## VCrMnGe (space group F-43m), neutral Cr on the vanadium site (Cr$_{V}$), simulation box of 32 atoms
r2SCAN+rVV10 results
remark: doubtful: the run may have ended in a false, metastable or unconverged electronic or spin state
N(E) within ~0.4 eV of E$_{F}$: 0.556 states/eV per atom
spin polarization near the Fermi level: -67.15 %
total spin magnetic moment of the cell: 19 Bohr magnetons
maximum spin magnetic moment on a single atom: 1.872 Bohr magnetons

## Co$_{2}$Fe$_{2}$PdPtNi$_{2}$ (space group P2/m)
HSE results
N(E) within ~0.4 eV of E$_{F}$: 0.348 states/eV per atom
spin polarization near the Fermi level: -46.13 %
maximum spin magnetic moment on a single atom: 3.411 Bohr magnetons

## Ti$_{5}$Ta (space group P-62m), vanadium replacing Ta, 1/6 substitution
r²SCAN results
N(E) within ~0.4 eV of E$_{F}$: 1.323 states/eV per atom

## BaZn$_{6}$Si$_{2}$ (space group P4/mmm)
r²SCAN results
N(E) within ~0.4 eV of E$_{F}$: 0.252 states/eV per atom